BeCdHgSe3 (space group P3m1), (11-20) surface plane, 8.1 Å thick film | LDA (remark: doubtful: it includes the strain energy of another functional's geometry) | surface energy 0.27 J/m2